crystal & case & theory & remark & spin-up minus spin-down s-electron count in the atomic PAW sphere [electrons] & atomic p spin population (PAW sphere) [electrons] & spin-up minus spin-down d occupation in the atom's PAW sphere [electrons] \\
\hline
amorphous InGaZnO4 & In atom (neighbours O at 2.15, 2.15, 2.19, 2.19, 2.23 and 2.24 Å; nearest metal Ga at 2.96 Å; 4.83 Å from the defect) at an O vacancy (charge +1; the missing O was bonded to 1 In, 1 Ga and 1 Zn; nearest metals Ga at 1.7 Å, Zn at 2.1 Å, In at 2.2 Å, Zn at 2.8 Å and Zn at 3.0 Å) & DFT-r2SCAN & a learned potential made the glass; this form is never the stable one in HSE06 & 0.001 & 0.001 & 0.001 \\